Computed values

PET-MAD-S 1.6 (machine-learned potential) predicts that Zn2SeTe (R3m, #160) (remark: without LO-TO splitting) has a highest Γ-point phonon frequency of 208 cm⁻¹.